{"compound": "Ba7Ca", "space_group": "Fm-3m", "method": "r2SCAN meta-GGA", "density of states N(E) averaged over approximately EF ± 0.4 eV [states/eV per atom]": 1.692}
{"compound": "tetragonal CaMg₄Au₂", "space_group": "P4₂/mnm", "method": "r²SCAN+SOC", "density of states N(E) averaged over approximately EF ± 0.4 eV [states/eV per atom]": 0.403}
{"compound": "tetragonal CaRuPtSi₂", "space_group": "I4̄m2", "system": "Al replacing Si (Al_Si), substituted fraction x = 1/10", "method": "GGA-PBEsol", "density of states N(E) averaged over approximately EF ± 0.4 eV [states/eV per atom]": 0.370}
{"compound": "hexagonal Zr₅Pb₃", "space_group": "P6₃/mcm", "system": "Hf replacing Zr (Hf_Zr) (8-fold site), substituted fraction x = 1/20", "method": "GGA-PBEsol", "density of states N(E) averaged over approximately EF ± 0.4 eV [states/eV per atom]": 0.710}
{"compound": "Ti2TaSi6", "space_group": "C222", "system": "Nb substituting for Ta, 1 in 4", "method": "N12", "density of states N(E) averaged over approximately EF ± 0.4 eV [states/eV per atom]": 0.330}
{"compound": "Ga6Sn", "space_group": "P4/nbm", "method": "GGA-PBEsol", "remark": "doubtful", "density of states N(E) averaged over approximately EF ± 0.4 eV [states/eV per atom]": 0.383}
{"compound": "orthorhombic Sc₂RhGa₈", "space_group": "Cmmm", "system": "Ta replacing Sc (Ta_Sc), substituted fraction x = 1/6", "method": "r2SCAN meta-GGA", "density of states N(E) averaged over approximately EF ± 0.4 eV [states/eV per atom]": 0.310}
{"compound": "orthorhombic HfTa₂WSi₂", "space_group": "Fmm2", "method": "r²SCAN+D3(BJ)-ATM", "density of states N(E) averaged over approximately EF ± 0.4 eV [states/eV per atom]": 0.560}
{"compound": "trigonal TiMoS₂Se₂", "space_group": "P3m1", "system": "Br replacing S (Br_S) (next to 3 Ti), substituted fraction x = 1/8", "method": "MGGAC", "density of states N(E) averaged over approximately EF ± 0.4 eV [states/eV per atom]": 0.310}
{"compound": "Ta2NbWS8", "space_group": "P-6m2", "system": "Fe substituting for W, 1 in 4", "method": "r2SCAN meta-GGA", "density of states N(E) averaged over approximately EF ± 0.4 eV [states/eV per atom]": 0.382, "spin polarisation near the Fermi level [%]": -43.32, "net spin magnetization integrated over the cell [Bohr magnetons]": 6.83, "largest single-site spin moment (m_max) [Bohr magnetons]": 2.715}
{"compound": "B20 nickel monosilicide", "system": "Ga replacing Si (Ga_Si), 6.25% Ga-doped", "method": "optB88-vdW", "density of states N(E) averaged over approximately EF ± 0.4 eV [states/eV per atom]": 0.338}
{"compound": "hexagonal TaNbCN", "space_group": "P6₃mc", "method": "revTPSS", "density of states N(E) averaged over approximately EF ± 0.4 eV [states/eV per atom]": 0.311}